- cubic BaF2, uniaxial strain ∥ [001]: +2.4%, transverse dimensions constant: PBEsol energy relative to the unstrained cell 2.590 meV/atom, uniaxial stress, positive in tension 2.189 GPa
- ordered ZnS0.5Te0.5 [P-4m2], +1.2% (001) biaxial strain: Stillinger-Weber (force field) energy relative to the unstrained cell 2.685 meV/atom, mean in-plane stress, positive in tension 1.442 GPa
- Ga2AlBN4 [P-42m], +0.75% (001) biaxial strain: PET-OMat-S+D3(BJ) (machine-learned potential) energy relative to the unstrained cell 1.188 meV/atom, mean in-plane stress, positive in tension 2.614 GPa
- 3C-SiC [F-43m], uniaxially strained by +2% along [001]: PET-OMAD-S (machine-learned potential) energy relative to the unstrained cell 3.965 meV/atom, uniaxial stress, positive in tension 6.212 GPa
- CdO [Fm-3m], -0.75% biaxial strain in the (111) plane: SevenNet-0 (machine-learned potential) energy relative to the unstrained cell 0.921 meV/atom, mean in-plane stress, positive in tension -1.444 GPa
- NiSi3P4 [I-42m], -1% (001) biaxial strain: r2SCAN energy relative to the unstrained cell 2.200 meV/atom, mean in-plane stress, positive in tension -2.013 GPa
- B2NP [P3m1], +1.5% (0001) biaxial strain: PET-OMat-S (machine-learned potential) energy relative to the unstrained cell 6.058 meV/atom, mean in-plane stress, positive in tension 7.053 GPa
- 2H-MoSSe [P63mc], +2% (0001) biaxial strain: rev-vdW-DF2 energy relative to the unstrained cell 10.65 meV/atom, mean in-plane stress, positive in tension 4.502 GPa
- zinc-blende CdS [F-43m], +4.5% biaxial strain in the (001) plane: Stillinger-Weber (force field) energy relative to the unstrained cell 34.09 meV/atom, mean in-plane stress, positive in tension 4.601 GPa
- sudburyite (PdSb), +3% (0001) biaxial strain: PET-OMAD-S (machine-learned potential) energy relative to the unstrained cell 15.46 meV/atom, mean in-plane stress, positive in tension 4.041 GPa
- periclase (MgO), +4.5% shear, axes [110] and [001]: r2SCAN+D4 energy relative to the unstrained cell 9.270 meV/atom, shear stress 7.210 GPa
- rhombohedral Sb [R-3m], +2% biaxial strain in the (0001) plane: PET-OMAD-S (machine-learned potential) energy relative to the unstrained cell 6.229 meV/atom, mean in-plane stress, positive in tension 1.637 GPa